Simulation summary

* Zr3TiTe8 (C2/m): rVV10 density of electronic states g(E) within roughly 0.4 eV on either side of the Fermi level 0.412 states/eV per atom
* PdNi<sub>2</sub>Si<sub>3</sub> (P4mm, no. 99): r²SCAN density of electronic states g(E) within roughly 0.4 eV on either side of the Fermi level 0.284 states/eV per atom